Simulation summary

(2×1)-reconstructed Si(100) carrying one H on every dimer atom, etch step (*O)2(*SiH)SiH + F2(g) → (*O)2SiHF + *SiHF (F2 breaking the Si-Si dimer bond; O inserted in two of its back bonds), 1.18 nm² cell
functional: r2SCAN+rVV10
ΔZPE of reaction (separated reactants → product): 0.10 eV